Calculated properties

## hexagonal GaN, complex formed by a germanium dopant on a gallium site and the gallium vacancy, μ$_{tot}$(q = 0) = 2 μB, μ$_{tot}$(q = -1) = 1 μB
HISS results
remark: such barriers missed their lab check, and real ones can be far lower
Marcus capture barrier (electron capture at charge 0): 0.73 eV
Marcus capture barrier (hole capture at charge -1): 0.48 eV

## diamond cubic Si, complex formed by substitutional sulfur and substitutional antimony, μ$_{tot}$(q = +1) = 0 μB, μ$_{tot}$(q = 0) = 1 μB
DD-r2SCAN results
remark: it has rearranged away from the named sites; such barriers missed their lab check, and real ones can be far lower
Marcus capture barrier (electron capture at charge +1): 0.08 eV

## C (space group Fd$\bar{3}$m, cubic), substitutional zirconium, μ$_{tot}$(q = +1) = 1 μB, μ$_{tot}$(q = 0) = 0 μB
HISS results
remark: such barriers missed their lab check, and real ones can be far lower
Marcus capture barrier (hole capture at charge 0): 0.18 eV

## 3C-SiC (space group F-43m), interstitial Si, net spin 1 μB at charge +3 and 2 μB at charge +2
DFT (r2SCAN) results
remark: the spin is unsure; depends on the cell's size; such barriers missed their lab check, and real ones can be far lower
Marcus capture barrier (electron capture at charge +3): 0.23 eV